{"formula": "a-InGaZnO4 (low density, 4.75 g/cc)", "case": "Ga atom (neighbours O at 1.81, 1.81, 1.89 and 1.89 Å; nearest metal Ga at 3.05 Å), defect-free, quenched sample 8", "xc": "HSE06 ΔSCF on r2SCAN geometries", "remark": "not checked against measurements; a learned potential made the glass", "Ga 2p chemical shift in binding energy, referenced to the average of all Ga sites in the defect-free film [eV]": -0.05}